Calculated properties

Crystal  Space group  Case  Functional  Remark  Result
K2Sb2STeSe2  P1  -  PET-OMat-S (machine-learned potential)  -  cell volume per atom 35.9 Å^3/atom
B8 AlP(10-10) surface  -  15.5-Å-thick slab  MGGAC  -  density of states within about 0.2 eV of the Fermi energy 0.102 states/eV per atom
Mg2Rh  I4/mcm, No. 140  cadmium-for-magnesium substitution, 1 out of 16  r²SCAN+SOC  -  density of states within about 0.4 eV of the Fermi energy 0.390 states/eV per atom
CaGa4O7  C2/c, No. 15  selenium-for-oxygen substitution (site 1 of 4), 1 out of 14  r²SCAN+D3(BJ)-ATM  -  ΔE_sub 4.07 eV
ZrTi6Sn2Si2  R3m, No. 160  -  OFR2  -  E_f -0.49 eV per atom
Y4Al2O(100) surface  I4/mmm, No. 139  9.1-Å-thick slab  LDA  doubtful: it includes the strain energy of another functional's geometry  surface energy γ 1.26 J m-2
SnBiSbTe4  P2/m, No. 10  free-standing 2D crystal, 2 layers thick  r²SCAN+rVV10  -  cleaving energy 0.29 J m-2
NaSnF2Br  P21/m  -  PBEsol  doubtful  CBM effective mass 0.64 m0